Calculated properties

| formula | symmetry | functional | result |
|---|---|---|---|
| KB3SeO7 | P21/c | DFT-HSE06 | theoretical energy gap 6.16 eV |
| Ti₈Ge₁₅OsO₄₈ | P1 | DFT-HSE06 | average volume per atom 12.9 A^3/atom |
| SnBi₂Tl₂O₆ | P-3 | DFT-HSE06 | theoretical direct band gap 3.16 eV |
| Al₃GaCuLi₃Ge₈N₁₆ | P1 | DFT-r2SCAN | density 4.97 g/cm³; formation energy ΔE_cp relative to the most competing phases 16 meV per atom; cohesive energy 4.68 eV per atom |